Calculated properties

- amorphous Ga-Zn oxide (Ga:Zn = 5:1), O atom (bonded to 2 Ga and 1 Zn at 1.82 to 2.26 Å), defect-free, quenched sample 5: LAK on r²SCAN geometries (remark: such values missed their lab check; a learned potential made the glass; the sign means little, as η is near 1) C_Q(¹⁷O) 2.93 MHz
- amorphous InGaZnO_x (In/Ga/Zn molar ratio 10/1/1), O atom (bonded to 4 In; 2.84 Å from the defect) at an O vacancy with one H 3.1 Å away (charge -1; as H on metal; the missing O was bonded to 4 In; the metals nearest to the vacant site are In at 1.7 Å, In at 1.9 Å, In at 2.2 Å, In at 3.1 Å and In at 3.7 Å): HSE06 on r²SCAN geometries (remark: such values missed their lab check; a learned potential made the glass; it may ionize in a larger cell; metals trap two of the electrons, and in HSE06 such forms are almost never as stable as charge +1) C_Q(¹⁷O) -1.48 MHz
- amorphous InGaZnO_x (In/Ga/Zn molar ratio 4/1/1), O atom (bonded to 4 In; 2.59 Å from the defect) at an O vacancy (charge +2; the missing O was bonded to 3 In and 2 Zn; nearest metals In at 2.3 Å, Zn at 2.5 Å, In at 2.5 Å, Zn at 2.5 Å and In at 2.6 Å): LAK on r²SCAN geometries (remark: such values missed their lab check; a learned potential made the glass; includes a lasting rearrangement of the glass) C_Q(¹⁷O) 3.58 MHz
- amorphous oxide of In and Zn in the atomic ratio 1:3, O atom (bonded to 1 In and 3 Zn; 3.41 Å from the defect) at interstitial H (charge -1; as H on metal; nearest metals Zn at 1.6 Å, Zn at 1.7 Å, In at 3.0 Å, Zn at 3.0 Å and In at 3.1 Å): LAK on r²SCAN geometries (remark: such values missed their lab check; a learned potential made the glass; the structure isn't a minimum in HSE06; usually not the lowest form at this charge) C_Q(¹⁷O) 1.84 MHz
- amorphous oxide of In and Ga in the atomic ratio 1:2, O atom (neighbours Ga at 1.86 Å (which has 4 O), Ga at 1.88 Å (4 O), In at 2.10 Å (6 O); 2.23 Å from the defect) at an O vacancy (charge 0; the missing O was bonded to 3 In and 1 Ga; nearest metals In at 1.7 Å, Ga at 2.1 Å, In at 2.3 Å, In at 2.4 Å and Ga at 3.0 Å): HSE06 on r²SCAN geometries (remark: such values missed their lab check; a learned potential made the glass) C_Q(¹⁷O) 4.67 MHz, quadrupole asymmetry parameter η 0.18
- amorphous oxide of In and Zn in the atomic ratio 1:2, O atom (bonded to 1 In and 3 Zn; 3.41 Å from the defect) at an O vacancy holding one H (charge +1; as H on metal; the missing O was bonded to 2 In and 1 Zn; nearest metals Zn at 1.8 Å, In at 2.0 Å, In at 2.3 Å, In at 3.2 Å and Zn at 3.5 Å): LAK on r²SCAN geometries (remark: such values missed their lab check; a learned potential made the glass) C_Q(¹⁷O) 2.07 MHz
- amorphous oxide of In and Ga in the atomic ratio 1:5, O atom (bonded to 3 Ga at 1.88 to 1.96 Å), melt-quench model no. 8, without defects: r²SCAN with semicore states (remark: such values missed their lab check; a learned potential made the glass) C_Q(¹⁷O) 4.84 MHz
- amorphous oxide of Ga and Zn in the atomic ratio 1:1, O atom (bonded to 2 Ga and 1 Zn; 3.72 Å from the defect) at interstitial H (charge +1; as a hydroxyl; nearest metals Ga at 2.4 Å, Zn at 2.6 Å, Ga at 3.2 Å, Zn at 3.4 Å and Zn at 3.6 Å): LAK on r²SCAN geometries (remark: such values missed their lab check; a learned potential made the glass; includes a lasting rearrangement of the glass) C_Q(¹⁷O) 5.09 MHz
- amorphous oxide of Ga and Zn in the atomic ratio 1:2, O atom (bonded to 2 Ga and 1 Zn at 1.80 to 2.07 Å), melt-quench model no. 3, without defects: r²SCAN with semicore states (remark: such values missed their lab check; a learned potential made the glass) C_Q(¹⁷O) 4.79 MHz
- amorphous oxide of In and Ga in the atomic ratio 2:1, O atom (bonded to 2 In and 2 Ga; 3.74 Å from the defect) at an O vacancy holding one H (charge -1; as H on metal; the missing O was bonded to 1 In and 2 Ga; nearest metals Ga at 1.8 Å, Ga at 2.0 Å, In at 2.4 Å, Ga at 2.8 Å and In at 3.1 Å): HSE06 on r²SCAN geometries (remark: such values missed their lab check; a learned potential made the glass; it may ionize in a larger cell; metals trap two of the electrons, and in HSE06 such forms are almost never as stable as charge +1; the sign means little, as η is near 1) C_Q(¹⁷O) -1.54 MHz
- amorphous oxide of In and Ga in the atomic ratio 1:1, O atom (bonded to 1 In and 2 Ga at 1.86 to 2.33 Å), melt-quench model no. 6, without defects: LAK on r²SCAN geometries (remark: such values missed their lab check; a learned potential made the glass) C_Q(¹⁷O) 4.86 MHz
- amorphous InGaZnO_x (In/Ga/Zn molar ratio 5/1/6), O atom (bonded to 1 Ga and 3 Zn at 1.82 to 2.09 Å), melt-quench model no. 7, without defects: r²SCAN with semicore states (remark: such values missed their lab check; a learned potential made the glass) C_Q(¹⁷O) -3.63 MHz